Calculated properties

a-InGaZnO4 cooled at a rate of 3 × 10¹² K/s, O atom (bonded to 2 Ga and 2 Zn; 3.10 Å from the defect) at an O vacancy (charge 0; the missing O was bonded to 2 In and 1 Ga; nearest metals In at 1.4 Å, In at 2.3 Å, Ga at 2.4 Å, In at 3.1 Å and Zn at 3.2 Å)
functional: r2SCAN meta-GGA
remark: such values missed their lab check; a learned potential made the glass
NQCC C_Q for ¹⁷O: 2.60 MHz
asymmetry η_Q of the quadrupole coupling tensor: 0.48

amorphous 1:4:1 indium-gallium-zinc oxide, O atom (bonded to 2 Ga and 1 Zn; 3.83 Å from the defect) at interstitial H (charge +1; as a hydroxyl; nearest metals Ga at 2.3 Å, Zn at 2.4 Å, Zn at 2.4 Å, Ga at 2.7 Å and Ga at 3.0 Å)
functional: HSE06 on r2SCAN geometries
remark: such values missed their lab check; a learned potential made the glass
NQCC C_Q for ¹⁷O: 4.47 MHz

amorphous In-Ga oxide (In:Ga = 2:1), O atom (bonded to 3 In and 1 Ga at 1.93 to 2.26 Å), defect-free, quenched sample 3
functional: r2SCAN meta-GGA
remark: such values missed their lab check; a learned potential made the glass
NQCC C_Q for ¹⁷O: 2.88 MHz
asymmetry η_Q of the quadrupole coupling tensor: 0.63

amorphous Ga-Zn-O with Ga:Zn = 1:5, O atom (bonded to 4 Zn; 3.75 Å from the defect) at an O vacancy (charge 0; the missing O was bonded to 1 Ga and 2 Zn; nearest metals Zn at 1.6 Å, Zn at 1.6 Å, Ga at 2.4 Å, Zn at 2.7 Å and Zn at 2.8 Å)
functional: r2SCAN meta-GGA
remark: such values missed their lab check; a learned potential made the glass
NQCC C_Q for ¹⁷O: 2.27 MHz
asymmetry η_Q of the quadrupole coupling tensor: 0.79